* bond scission of adsorbed CH3CO that gives CH3C* and O* on iridium (111): RPBE//rev-vdW-DF2 (remark: not checked against measurements) reaction energy (each species adsorbed separately) -0.02 eV
* Ru(chd)(CO)3 adsorbed on Ru(0001), chd: 1,3-cyclohexadiene: detailed balance with unit sticking on RPBE//rev-vdW-DF2 (remark: the same calculation in rev-vdW-DF2 missed its lab check on binding energies) log10 of the desorption rate constant in s⁻¹ (200 °C) 8.0, log10 of the desorption rate constant in s⁻¹ (300 °C) 10.2, log10 of the desorption rate constant in s⁻¹ (400 °C) 11.7
* the reaction Al(CH3CH(CH2)CH3)I2* → Al(CH3CH(CH2)CH3)I* + I* on Al/Sc-terminated Al3Sc(111): optB88-vdW//rev-vdW-DF2 (remark: the same calculation in rev-vdW-DF2 missed its lab check) activation barrier from the adsorbed reactant 0.09 eV, energy of the transition state relative to the gas-phase reactant -2.40 eV
* monoclinic HfO2 (P2_1/c), Mo interstitial defect, charge +1, spin 1/2, about C1 symmetry, nucleus: O with 1 Mo at 2.10 Å and 3 Hf at 2.10 to 2.18 Å, 2.1 Å from the atom with the most spin: DFT-HSE06 isotropic ¹⁷O hyperfine coupling a 0.13 MHz, axial ¹⁷O hyperfine coupling b (A∥ = a + 2b) -2.97 MHz, quadrupole coupling eQVzz/h of ¹⁷O -2.04 MHz, field-gradient asymmetry η 0.76, net spin on the atom (in its Voronoi cell) 0.023 electrons, net p spin on the atom (in its PAW sphere) 0.005 electrons